Calculated properties

## O3-type sodium chromite
r2SCAN meta-GGA results
remark: not the ground state
highest spin moment of any atom: 2.895 Bohr magnetons

## V$_{4}$Ni$_{3}$O$_{6}$F$_{6}$ (C2, No. 5)
r2SCAN meta-GGA results
highest spin moment of any atom: 1.810 Bohr magnetons

## VTi$_{3}$O$_{8}$ (C222, No. 21), uniaxial strain ∥ [100]: -1%
DFT (PBE) results
highest spin moment of any atom: 0.838 Bohr magnetons

## Mn$_{2}$NCl (P$\bar{4}$m2, No. 115)
DFT (PBEsol) results
remark: doubtful
highest spin moment of any atom: 2.483 Bohr magnetons

## PdGdKO$_{3}$ (C2/m, No. 12)
PBE+U results
highest spin moment of any atom: 6.840 Bohr magnetons

## manganese silicon nitride (Pna2$_{1}$, No. 33), (001)-plane biaxial strain: +1.2%
DFT (PBEsol) results
highest spin moment of any atom: 3.532 Bohr magnetons
E$_{strain}$: 2.624 meV per atom
avg. in-plane stress (+ = tension): 3.425 GPa

## FeNiO2 (C2/m), -1% uniaxial strain along [010]
RPBE results
highest spin moment of any atom: 3.444 Bohr magnetons
E$_{strain}$: 0.251 meV per atom
uniaxial tensile stress (negative in compression): -1.647 GPa

## Ti$_{2}$NiMgO$_{6}$ (R3, No. 146), at 5 GPa
DFT (PBEsol) results
highest spin moment of any atom: 1.476 Bohr magnetons